DFT results

According to HSE06 hybrid DFT, tetragonal Al$_3$In$_2$As$_5$ (I-4m2, No. 119) (remark: without LO-TO splitting) has a highest optical phonon frequency at Γ of 378 cm-1.
According to DFT (PBEsol), orthorhombic Cs$_5$ClI$_4$ (Immm, No. 71) (keeping the Rb$_5$ClI$_4$ lattice) (remark: without LO-TO splitting) has a highest optical phonon frequency at Γ of 141 cm-1.
According to r2SCAN meta-GGA, tetragonal PdPtRu$_2$ (P4/mmm, No. 123) (remark: without LO-TO splitting) has a highest optical phonon frequency at Γ of 208 cm-1.
According to SevenNet-l3i5+D3(BJ) (machine-learned potential), tetragonal Ca$_3$BaO$_4$ (P4/mmm, No. 123) (remark: without LO-TO splitting) has a highest optical phonon frequency at Γ of 480 cm-1.
At the MACE-MPA-0 (machine-learned potential) level, tetragonal InLi$_2$Pt (P4/mmm, No. 123) (remark: without LO-TO splitting) shows a highest optical phonon frequency at Γ of 392 cm-1.
According to r2SCAN meta-GGA, orthorhombic InGaNAs (Pmn2$_1$, No. 31) (biaxial ε$_∥$ = -3%, (001) plane) (remark: without LO-TO splitting) has a highest optical phonon frequency at Γ of 587 cm-1.
At the DFT (PBEsol) level, rhombohedral Ca$_4$As$_2$HBr (R-3m, No. 166) (remark: without LO-TO splitting) shows a highest optical phonon frequency at Γ of 664 cm-1.
According to r2SCAN meta-GGA, Al4AsSb3 (P3m1) (-1.5% uniaxial strain along [0001]) (remark: without LO-TO splitting) has a highest optical phonon frequency at Γ of 364 cm-1.
According to GFN1-xTB (tight binding), trigonal Al$_2$Ga$_4$As$_5$Sb (P3m1, No. 156) (remark: without LO-TO splitting) has a highest optical phonon frequency at Γ of 377 cm-1.
According to SevenNet-l3i5 (machine-learned potential), hexagonal Al$_2$In$_3$Ta$_3$ (P-62m, No. 189) (remark: without LO-TO splitting) has a highest optical phonon frequency at Γ of 269 cm-1.
According to DFT (PBEsol), orthorhombic Al$_2$Co$_3$Ge$_2$ (Immm, No. 71) (biaxial ε$_∥$ = -0.5%, (100) plane) (remark: without LO-TO splitting) has a highest optical phonon frequency at Γ of 397 cm-1.
According to DFT (PBEsol), trigonal SnGe$_7$C$_4$ (P3m1, No. 156) (remark: without LO-TO splitting) has a highest optical phonon frequency at Γ of 663 cm-1.
At the DFT-LDA level, orthorhombic SnRhIrMn (Pmmm, No. 47) (remark: not the ground state; without LO-TO splitting) shows a highest optical phonon frequency at Γ of 240 cm-1.
According to r2SCAN meta-GGA, trigonal ZnHgMgSe$_3$ (P3m1, No. 156) ((11-20) in-plane biaxial strain of -3%, no out-of-plane cell relaxation) (remark: without LO-TO splitting) has a highest optical phonon frequency at Γ of 319 cm-1.
At the PET-OMat-S (machine-learned potential) level, MgSc3N (Pm-3m) (remark: without LO-TO splitting) shows a highest optical phonon frequency at Γ of 383 cm-1.
According to SG4, tetragonal MgZr$_2$ScN (P4/mmm, No. 123) (keeping the ScZr$_2$ZnN lattice) (remark: without LO-TO splitting) has a highest optical phonon frequency at Γ of 605 cm-1.